Si-Si bond scission of the C-doped Si model cluster SiF3-SiH2CH3 by OH⁻ in water, 3 additional explicit H₂O, etchant at 1 mol L⁻¹, associative reaction path by B3LYP-D4/C-PCM (remark: this method missed its lab check) → Gibbs energy rise at 25 °C (between the two points that set ωB97M-V's barrier) 111.3 kJ/mol
hydrolysis of the Nb–O bond in the Nb2O5 cluster model NbO(OH)2-ONbO(OH)2 by H2O in aqueous solution, microsolvated by 3 additional waters, hydrolysis in pure water by B3LYP-D4/C-PCM (remark: this method missed its lab check; the metal has fewer neighbors than in many solids, so may react far more easily than its film; the metal may hold too few waters; ωB97M-V's barriers on metals are below measured ones; forms with a further bridge, which can be much lower, were left out) → Gibbs energy rise at 25 °C (between the two points that set ωB97M-V's barrier) 37.6 kJ/mol
the aqueous cleavage of the Si-N bond of Si(OH)2F-NHSiH3 (a cluster model of silicon nitride) by HF with H3PO4, 3 further explicit waters, etchant at 1 mol/L, its parts already together, associative path by B3LYP-D4/C-PCM (remark: this method missed its lab check; ωB97M-V's Si-N barriers are far below those from measured etch rates) → Gibbs energy rise at 25 °C (between the two points that set ωB97M-V's barrier) 43.0 kJ/mol
H3O⁺-mediated hydrolytic rupture of the Sn–N bond of the oxidized tin nitride surface model SnF3-NHSn(OH)3 in aqueous acid, 3 additional explicit water molecules, 1 M etchant, hydrolysis by B3LYP-D4/C-PCM (remark: this method missed its lab check; the metal has fewer neighbors than in many solids, so may react far more easily than its film; the metal may hold too few waters; ωB97M-V's barriers on metals are below measured ones; forms with a further bridge, which can be much lower, were left out) → Gibbs energy rise at 25 °C (between the two points that set ωB97M-V's barrier) 90.0 kJ/mol
breaking of the Al-N bond in [Al(OH)3-NH2]⁻ (a model cluster for AlN under alkaline conditions) by HF in aqueous solution, 3 additional explicit water molecules, 1 M etchant, pathway in which the metal first binds the incoming group by B3LYP-D4/C-PCM (remark: this method missed its lab check; the metal has fewer neighbors than in many solids, so may react far more easily than its film; the metal may hold too few waters; ωB97M-V's barriers on metals are below measured ones) → Gibbs energy rise at 25 °C (between the two points that set ωB97M-V's barrier) 13.7 kJ/mol
Si–Si bond cleavage in the silicon cluster model SiHF2-SiH3 by HF2⁻ in the presence of NH4⁺ in aqueous solution, 3 additional explicit water molecules, 1 M preassociated etchant, associative pathway by B3LYP-D4/C-PCM (remark: this method missed its lab check) → Gibbs energy rise at 25 °C (between the two points that set ωB97M-V's barrier) 86.9 kJ/mol
combined attack of H3PO4 and H3O⁺ on a Si(CH3)(OH)2-NHSiH3 cluster representing SiCN with Si–N bond rupture in aqueous medium, 3 additional explicit water molecules, 1 M preassociated etchant, associative pathway by B3LYP-D4/C-PCM (remark: this method missed its lab check; ωB97M-V's Si-N barriers are far below those from measured etch rates) → Gibbs energy rise at 25 °C (between the two points that set ωB97M-V's barrier) 32.6 kJ/mol
aqueous-phase Si-H bond rupture in the silicon model Si(SiH3)2F-H by H3O⁺-driven acid hydrolysis, 3 additional explicit H₂O, etchant at 1 mol L⁻¹, associative reaction path by B3LYP-D4/C-PCM (remark: this method missed its lab check; probably too high, as the hydronium must stay beside the bond) → Gibbs energy rise at 25 °C (between the two points that set ωB97M-V's barrier) 113.3 kJ/mol